First-principles data

Formula  Symmetry  System  Theory  Remark  Top optical phonon [cm-1]
SrZn2Ga intermetallic  R-3m  -  HSE06 hybrid DFT  without LO-TO splitting  193
Ir2Cu2Pd intermetallic  R-3m  -  r2SCAN meta-GGA  without LO-TO splitting  245
barium zirconium lead oxide Ba2ZrPbO6  Fm-3m  [111] axis strained uniaxially by +1%  GGA-PBEsol  without LO-TO splitting  741
Ga2NP  R3m  -  GGA-PBEsol  without LO-TO splitting  618